When Ti3La2O9 (space group C2/m) is calculated with the study of doping limits (r2SCAN, against HSE06's band edges), the n-type pinning energy below the CBM is -0.01 eV and the p-type pinning level E_pin − E_VBM is 2.21 eV.
We ran the study of doping limits (r2SCAN, against HSE06's band edges) on Ga2Sr3N4 (space group Pnna) and found that its n-type pinning energy below the CBM is -0.01 eV, its p-type pinning level E_pin − E_VBM is 1.00 eV and its doping limit (lesser of n-type and p-type) is -0.01 eV.
We ran the study of doping limits (r2SCAN, against HSE06's band edges) on Ga3CuP2Se2 (space group P-4m2) and found that its n-type pinning energy below the CBM is 0.68 eV and its p-type pinning level E_pin − E_VBM is -0.02 eV.
When rock salt MgSe is calculated with the study of doping limits (r2SCAN+rVV10, against HSE06's band edges), the n-type pinning energy below the CBM is -0.31 eV, the p-type pinning level E_pin − E_VBM is -0.15 eV and the doping limit (lesser of n-type and p-type) is -0.31 eV.